Calculated properties

compound, system, method, remark, vertical level above valence band of monoclinic HfO2 (charge -2 to -1) [eV], relaxation energy after the vertical transition (charge -2 to -1) [eV], mass-weighted displacement ΔQ between the charge states (-1/-2) [amu^½ Å]
an O vacancy near the interface of monoclinic HfO2(001) on amorphous SiO2, "0.8 Å into the monoclinic HfO2 from interface 2, at a site bonded to 2 Hf", HSE, one site in one model; one charge is only metastable; a lower electronic state wasn't relaxed; this method missed its lab check, 5.04, 0.88, 3.9